crystal & space group & method & remark & ΔH$_{f}$ [eV atom⁻¹] \\
\hline
RuTl$_{3}$ intermetallic & P4$_{2}$/mnm & SCAN & doubtful: it includes the strain energy of another functional's geometry & 0.17 \\